Simulation summary

Q: What does LDA give for antipolar Pbca-ZrO2 with 6.25% of the host cations replaced by barium and 12.5% by tantalum (stress-free, Zr26Ta4Ba2O64 SQS supercell, one configuration) (remark: not checked against measurements)?
A: The E − E_Pca2_1 is -15.3 meV per formula unit.

Q: What does r²SCAN give for HfO2 with the monoclinic P21/c structure and dual cation substitution by Ca (3.12%) and Nb (6.25%) (stress-free, Hf29Nb2CaO64 SQS supercell, one configuration) (remark: not checked against measurements)?
A: The E − E_Pca2_1 is -57.4 meV per formula unit.